DFT results

| Formula | Case | Functional | Remark | Result |
|---|---|---|---|---|
| (100)-oriented Si0.5Ge0.5 in the 2×1 dimer reconstruction with one chemisorbed H at every dimer atom | C atom (in C2H5O2; bonded to H, 2 O and C) of reacted acetic acid (turned into C2H5O2 (with H from the slab, on Si)), surface coverage 0.82 nm⁻² | r2SCAN+rVV10 | one random arrangement of the alloy; other products may be lower | bond length C-H 1.10 Å; shortest bond length C-O 1.41 Å; longest bond length C-O 1.42 Å; bond length C-C 1.51 Å; height above the adsorbate-free surface's top heavy atom 1.8 Å |
| polar Pca2₁ HfO2 with cation-site fractions of 6.25% Y and 6.25% Nb | (001) film, equibiaxial strain 0%, one SQS realization, cell contents Hf28Y2Nb2O64 | r²SCAN | not checked against measurements | mean static permittivity (at fixed strain) 23.0; static permittivity normal to the film (at fixed strain) 23.5; mean optical permittivity 4.79; static permittivity along the long axis a (at fixed strain) 20.2; static permittivity along b (at fixed strain) 25.3; static permittivity along the polar axis c (at fixed strain) 23.5 |
| H2O adsorbed on bare Cu2O(111) | coverage 0.81 per nm², intact | rev-vdW-DF2//r2SCAN+rVV10 | - | adsorption energy (negative if bound) -0.91 eV |
| pseudomorphic platinum on vanadium (110) | - | r2SCAN+rVV10 | this method missed its lab check on wetting; the slab's magnetism may be an artefact | energy per atom to add monolayer 2 from the unstrained bulk metal 0.27 eV; energy per atom to bury the first monolayer under the substrate's top layer 0.71 eV |
| one Bi atom on defect-free freestanding single-layer 1H-MoS2 | - | RPBE on r2SCAN+rVV10 geometries | the same calculation in r2SCAN+rVV10 missed its lab check | binding energy (at its deepest site, against the free atom, positive if bound) -0.05 eV; energy relative to the free atom (at the transition state for passing through) 7.92 eV |
| gas-phase conversion of WOCl4 to WOCl3I via protonolysis by HI with release of HCl | - | transition-state theory with Eckart tunneling on PW6B95-D3(BJ)//ωB97X-D3(BJ) | the same calculation in ωB97M-V missed its lab check on rates | log10 of the rate constant in cm³ molecule⁻¹ s⁻¹ (100 °C, high-pressure limit) -19.8; log10 of the rate constant in cm³ molecule⁻¹ s⁻¹ (200 °C, high-pressure limit) -18.4; log10 of the rate constant in cm³ molecule⁻¹ s⁻¹ (300 °C, high-pressure limit) -17.5; log10 of the rate constant in cm³ molecule⁻¹ s⁻¹ (400 °C, high-pressure limit) -16.8 |
| gas-phase dissociative ionization e⁻ + SnMe3(O2CH) → SnMe3⁺ + O2CH + 2 e⁻ | - | PBE0-D3(BJ)//ωB97X-D3(BJ) | not checked against measurements | thermochemical threshold energy at 0 K 10.37 eV |
| conversion of singlet octahedral [AlF3(H2O)3] to singlet trigonal bipyramidal [AlF3(H2O)2] in aqueous solution | mass-balanced with liquid-phase water | PBE0-D3(BJ)/SMD//B3LYP-D4 with no outer waters | not checked against measurements | standard Gibbs energy change at 25 °C -2.6 kJ/mol |
| amorphous InGaZnO_x (In/Ga/Zn molar ratio 5/1/6) | O atom (bonded to 3 In and 1 Zn; 2.72 Å from the defect) at an O vacancy holding two H (charge 0; as two H on metals; the missing O was bonded to 1 In and 3 Zn; nearest metals Zn at 1.9 Å, Zn at 1.9 Å, In at 2.1 Å, Zn at 2.2 Å and In at 3.6 Å) | r²SCAN | not checked against measurements; a learned potential made the glass; with the core hole its sign may differ | initial-state O 1s binding-energy shift (relative to its element's mean in the defect-free film) 0.09 eV; initial-state O 1s binding-energy shift (relative to the same atom without the defect) 0.09 eV |
| amorphous InGaZnO_x (In/Ga/Zn molar ratio 2/1/2) | O atom (bonded to 1 In, 1 Ga and 2 Zn; to 1 In, 1 Ga and 1 Zn without the defect; 3.28 Å from the defect) at an O vacancy holding one H (charge -1; as H on metal; the missing O was bonded to 3 In and 1 Ga; nearest metals Ga at 1.6 Å, In at 2.2 Å, In at 2.4 Å, In at 2.5 Å and Ga at 3.4 Å) | LAK on r2SCAN geometries | such values missed their lab check; a learned potential made the glass; the structure isn't a minimum in HSE06; it may ionize in a larger cell; metals trap two of the electrons, and in HSE06 such forms are almost never as stable as charge +1 | quadrupole coupling C_Q of ¹⁷O 3.20 MHz |
| reaction N(CH3)2* + HI* → HN(CH3)2* + I* on Mo(110) | - | r2SCAN+rVV10//rev-vdW-DF2 | the same calculation in rev-vdW-DF2 missed its lab check; probably too high; no saddle, as the path falls straight to the products | energy of the proposed path's top above the separately adsorbed reactants 0.59 eV |
| dissociation of an isolated ZrOBr molecule into ZrO and Br⁻ upon capture of a free electron | - | B2GP-PLYP-D3(BJ)//ωB97X-D3(BJ) | not checked against measurements; a ground state's spin is unsure | thermochemical threshold energy at 0 K 1.01 eV |
| an adlayer of CN on Al/Co-terminated CoAl(110) | 0.91 nm² cell | RPBE//rev-vdW-DF2 | not checked against measurements | mean formation energy per adsorbate (1.1 per nm², against CH4(g), NH3(g) and H2(g)) 2.22 eV; mean formation energy per adsorbate (2.2 per nm², against CH4(g), NH3(g) and H2(g)) 2.21 eV; mean formation energy per adsorbate (3.3 per nm², against CH4(g), NH3(g) and H2(g)) 2.22 eV; mean formation energy per adsorbate (4.4 per nm², against CH4(g), NH3(g) and H2(g)) 2.20 eV; mean formation energy per adsorbate (5.5 per nm², against CH4(g), NH3(g) and H2(g)) 2.43 eV; mean formation energy per adsorbate (6.6 per nm², against CH4(g), NH3(g) and H2(g)) 2.58 eV |
| electron-induced heterolytic dissociation Co(CO)4 → Co(CO)3⁻ + CO⁺ in the gas phase | - | r2SCAN-D4//ωB97X-D3(BJ) | not checked against measurements; the double hybrid and the other functionals disagree | thermochemical threshold energy at 0 K 13.27 eV |
| amorphous Si3N4, surface groups: 4.3 NH2/nm² + 4.3 NH/nm² | reaction N-H* + PH3 → N-PH2* + H2, in-plane cell area 1.16 nm² | rev-vdW-DF2//r2SCAN+rVV10 | not checked against measurements; its edge-sharing tetrahedra may be unusually reactive; one patch of a glass that a learned potential made; the slab has a lower form | reaction energy (from the separated reactants to the adsorbed products) 0.15 eV; reaction energy (from the separated reactants to the separated products) 0.24 eV; desorption energy of the gaseous product 0.09 eV |
| Mo/N-terminated β-Mo2N(001) with adsorbed MoO(HCl)(NH2)Cl3 | - | rev-vdW-DF2 | some starts fell apart, so it may be short-lived | net Bader charge on the adsorbate -1.52 e; work function change on adsorption (one adsorbate per 1.08 nm²) -0.30 eV; highest harmonic wavenumber of the adsorbate 3484 cm-1 |